First-principles data

Q: What does r2SCAN+rVV10 with HSE06 band edges give for the Fm-3m CdF2(111)/Cmc21 Si2N2O(010) heterojunction?
A: The valence offset (film less substrate) is -3.22 eV and the conduction offset (film less substrate) is -4.64 eV.

Task: estimate the r2SCAN+rVV10 with HSE06 band edges result for the P63/mmc Ru(10-10)/Cm AlGa3N4(010) [wurtzite (11-20)] interface (remark: this method failed a lab check: a barrier's change between two metals on one substrate).
Answer: electron barrier 1.73 eV and hole barrier 2.01 eV

Q: What does DFT (r2SCAN) give for Hf2ReAl intermetallic (P4/mmm, #123)?
A: The bulk modulus is 163 GPa.

Q: What does r2SCAN+rVV10 give for a bilayer with WSSe on top of PtSSe?
A: The binding energy is 16.2 meV/Å², the spacing is 3.56 Å and the interface dipole is -0.0693 eV.

Task: estimate the r2SCAN with HSE06 band edges result for TiAl on InAs(001) (remark: this method failed a lab check: a barrier's change between two contacts on one III–V crystal; this method failed a lab check: a barrier's change between two nitrides or other such compounds on Si or Ge).
Answer: electron barrier -0.520 eV and hole barrier 0.769 eV

Task: estimate the r2SCAN+rVV10 with HSE06 band edges result for the Cmcm NaAlF4(010)/P63mc ZnO(11-20) heterojunction.
Answer: valence offset (film less substrate) -3.54 eV and conduction offset (film less substrate) 3.23 eV

Q: What does r2SCAN+rVV10 give for Fm-3m Au(110) on Fm-3m CaS(100), fit 2?
A: The shortest distance across is 2.53 Å and the interface dipole is 1.79 eV.

Q: What does r2SCAN+rVV10 with HSE06 band edges give for the Cmcm ZrSi2(010)/Fm-3m GeTe(100) interface (remark: this method failed a lab check: a barrier's change between two metals on one substrate)?
A: The electron barrier is 0.140 eV and the hole barrier is 0.142 eV.